First-principles data

We ran r²SCAN on CuAu-ordered GaAs0.5P0.5 and found that its mean linear expansion coefficient α at 1000 K is 6.8 ppm/K and its mean linear expansion coefficient α at 1300 K is 6.8 ppm/K.
When Sm2SnS5 (samarium tin sulfide) in Pbam is calculated with r²SCAN, the vibrational free energy F_vib at T = 50 K is 35 meV atom⁻¹, the vibrational free energy F_vib at T = 100 K is 32 meV atom⁻¹, the vibrational free energy F_vib at T = 200 K is 15 meV atom⁻¹, the vibrational free energy F_vib at T = 298 K is -12 meV atom⁻¹, the vibrational free energy F_vib at T = 600 K is -138 meV atom⁻¹ and the vibrational free energy F_vib at T = 1000 K is -364 meV atom⁻¹.
We ran r²SCAN on Sr2AlO3F in P4/nmm and found that its average second-order on-site IFC of Sr atoms is 146 N/m, its average second-order on-site IFC of Al atoms is 332 N/m, its average second-order on-site IFC of O atoms is 199 N/m and its average second-order on-site IFC of F atoms is 49 N/m.
We ran r²SCAN + spin-orbit coupling on n-type carriers in HgCd2Te3 (mercury cadmium telluride) in Cmc21 (remark: The undoped crystal's own electrons and holes change the coefficient by 10 μV/K or more up to 10¹⁸ per cm³ at 900 K, and the second set's often at heavier doping and lower temperature too. Those values hang on the gap, and on giving electrons and holes the same relaxation time. r2SCAN usually makes a gap too narrow. HSE06 gives these bands a gap of 0.76 eV) and found that its absolute Seebeck coefficient S(T = 900 K) at doping level N = 1e+18 cm⁻³ is -233 μV/K and its absolute Seebeck coefficient S(T = 900 K) at doping level N = 1e+19 cm⁻³ is -132 μV/K.
When holes in Te2Se in P63mc is calculated with HSE06 + spin-orbit coupling, the absolute Seebeck coefficient S(T = 900 K) at doping level N = 1e+18 cm⁻³ is -32 μV/K, the absolute Seebeck coefficient S(T = 900 K) at doping level N = 1e+19 cm⁻³ is 177 μV/K, the absolute Seebeck coefficient S(T = 900 K) at doping level N = 1e+20 cm⁻³ is 340 μV/K and the absolute Seebeck coefficient S(T = 900 K) at doping level N = 1e+21 cm⁻³ is 159 μV/K.
When 1T-SiTe2 in P-3m1 is calculated with PBEsol + spin-orbit coupling, the superconducting transition temperature for μ* = 0.10 is 4.1 K and the superconducting transition temperature for μ* = 0.16 is 2.3 K.
When protactinium oxytribromide (PaOBr3) in C2/m is calculated with r²SCAN+rVV10, the convex hull distance ΔE_hull is 0.0 meV atom⁻¹, the cohesive energy per atom is 5.10 eV per atom, the crystal density is 5.62 g/cm^3 and the E_form (SOC) is -2.292 eV per atom.
When BaSr2MnSe4 in Cmcm is calculated with r²SCAN+rVV10 (remark: has imaginary modes), the maximum imaginary frequency in the phonon spectrum (given as negative) is -37 1/cm, the frequency of the highest phonon mode is 252 1/cm and the frequency of the uppermost LO branch as q → 0 is 252 1/cm.
We ran r²SCAN on KAu(IO3)4 in P1 (at 300 K) and found that its median speed of heat-carrying phonons along the highest-κ direction is 1.5 km s⁻¹ and its median lifetime of the phonons responsible for heat conduction along the easiest heat-flow direction is 5.7 ps.
We ran r²SCAN on intermetallic Sc2Mg2Ag in I4/mmm and found that its plasma frequency ωp is 4.1 eV, its rms Fermi velocity √⟨v_F²⟩ is 0.47 ×10⁶ m/s, its electronic density of states N(EF) for both spin directions is 0.64 per eV per atom, its total e–ph coupling constant is 0.39, its transport electron-phonon coupling constant is 0.45 and its phonon energy at which the cumulative transport electron-phonon coupling reaches half its total is 5.8 meV.
We ran r²SCAN+rVV10 on ZnAl2Te2Se2 in P1 (at 600 K) and found that its cubic anharmonic force as a percentage of the harmonic force at classical thermal displacements is 26, its four-phonon share of heat-carrying phonon scattering in per cent is 14 and its off-diagonal contribution to lattice thermal conductivity in percent is 2.
When Y2Te3 in Fddd is calculated with r²SCAN+rVV10, the cV(298 K) is 0.216 J/(g K).
When Zn2Cd3TeSe4 in Imm2 is calculated with HSE06 + spin-orbit coupling, the undoped conductivity σ along lattice vector a divided by scattering time τ at 900 K is 0.0037 ×10¹⁸ per Ω m s, the relaxation-time-normalized electrical conductivity of the undoped crystal parallel to the b axis at 900 K is 0.0023 ×10¹⁸ per Ω m s and the c-axis electrical conductivity per relaxation time σ/τ of the undoped material at 900 K is 0.0025 ×10¹⁸ per Ω m s.
We ran r²SCAN+rVV10 and r²SCAN on Ga2SnTe (gallium tin telluride) in I-42d and found that its αe is 0.036, its polaronic binding energy of a conduction electron is 0.72 meV, its polaron mass for electrons is 0.028 mₑ, its hole Fröhlich parameter αh is 0.103, its stabilisation energy of the hole polaron is 2.1 meV and its ⟨ħω_LO⟩ is 20 meV.
When holes in scandium carbonate (Sc2(CO3)3) in I213 is calculated with HSE06 + spin-orbit coupling (remark: The holes are so heavy that they may hop rather than move in bands, which the calculation assumes), the peak τ-scaled power factor σS²/τ at 300 K is 7.1 ×10¹⁰ W/(m K² s), the peak τ-scaled power factor σS²/τ at 600 K is 8.0 ×10¹⁰ W/(m K² s) and the peak τ-scaled power factor σS²/τ at 900 K is 8.0 ×10¹⁰ W/(m K² s).
When Cs5As2Br12 in R-3m is calculated with r²SCAN+rVV10, the first moment of the normalized phonon density of states is 86 1/cm, the Debye characteristic temperature from the first moment of the phonon spectrum is 166 K, the largest phonon band gap is 13 1/cm, the ZPE is 16.1 meV atom⁻¹ and the cV(298 K) is 0.262 J/(g K).